DFT results

| Crystal | Space group | System | Functional | Result | measured |
|---|---|---|---|---|---|
| Ga4Cu3PdY2 | No. 115 | - | DFT (r2SCAN) | density of electronic states g(E) within roughly 0.2 eV on either side of the Fermi level 0.465 states/eV per atom | - |
| GeHfO3 | No. 160 | - | rSCAN | hole eff. mass (directional harmonic avg.) 1.511 m0 | - |
| Cu3AsSe4 | No. 25 | - | hybrid DFT (HSE06) | density of electronic states g(E) within roughly 0.4 eV on either side of the Fermi level 0.332 states/eV per atom | - |
| Mn3Ge | No. 221 | -1.5% [001] uniaxial strain | DFT-PBEsol | computed E_g 0.00 eV | unstrained Mn3Ge (phase not stated): band gap 0 eV (a metal, no gap) |
| CrZrAs | No. 62 | lattice fixed to that of ZrCrP | DFT (r2SCAN) | density of electronic states g(E) within roughly 0.4 eV on either side of the Fermi level 0.396 states/eV per atom; Hill shear modulus 108.9 GPa; VRH-averaged elastic modulus E 274.6 GPa; largest local spin magnetic moment μ_spin 2.716 μB; polycrystalline Poisson's ratio ν (Hill average) 0.261; polycrystalline longitudinal elastic wave velocity v_l 6.550 km s⁻¹ | - |
| In | Pm-3n | - | rVV10 | density of electronic states g(E) within roughly 0.2 eV on either side of the Fermi level 0.523 states/eV per atom | - |
| Cu2Au3 | No. 166 | - | EAM (force field) | bulk modulus K 155 GPa | - |
| Pb3Si4C5 | No. 156 | - | DFT (r2SCAN) | formation energy from the elements 1.01 eV/atom | - |